Calculations on a (10-11)-oriented surface of rhombohedral Hf5N4 (space group R-3m) (8.2 Å thick film) with PBEsol (remark: doubtful: the cells may differ in a second way, such as a distortion that only some of them made, so their differences needn't come from the stated change) yield a density of states within about 0.2 eV of the Fermi level of 0.454 states/eV per atom. With SevenNet-0 (machine-learned potential), we obtain for tetragonal Pt4Rh4Mo (space group I4/mmm) a shear modulus (Hill average) of 60.98 GPa, a Young's modulus (Hill average) of 168.7 GPa, an elastic constant C11 of 340.0 GPa, an elastic constant C12 of 154.5 GPa, an elastic constant C13 of 221.0 GPa and an elastic constant C33 of 292.9 GPa. Calculations on Pd substituting for Rh (PdRh) (next to 4 Ni and 8 Rh) in tetragonal Ni2Rh3 (space group I4/mmm) (1/15 substitution) with r2SCAN yield a density of states within about 0.4 eV of the Fermi level of 1.600 states/eV per atom. With HSE06, we obtain for Mo substituting for Zn (MoZn) in monoclinic ZnN6 (space group C2) (12.5% Mo substitution) a calculated widest gap near the Fermi level of 2.058 eV, a calculated gap between filled and empty levels of 2.058 eV and a net spin moment of the cell of 2 μB.